| Crystal | Space group | Method | Volume [Å³ per atom] |
|---|---|---|---|
| NiCoO2 | R-3m | r²SCAN-L | 9.6 |